Simulation summary

DFT-HSE06 run on Mg3ZnSn2O8 (Imm2), neutral V_Sn, 28-atom supercell, elemental reference states (remark: doubtful: it includes the strain energy of another functional's geometry) finished: E_form = 11.26 eV
SOGGA run on AgCu9 (P4/m), neutral V_Cu (next to 12 Cu), 30-atom host supercell finished: N(E) within ~0.4 eV of EF = 0.296 states/eV per atom
r2SCAN+rVV10 run on La2CrAl3 (P63/mmc), Mn_Cr, 1 in every 6 substituted finished: substitution energy E_sub = -0.44 eV
DFT-r2SCAN run on TiPd2 (I4mm) finished: length of lattice vector a = 9.744 Å, c-axis length = 8.661 Å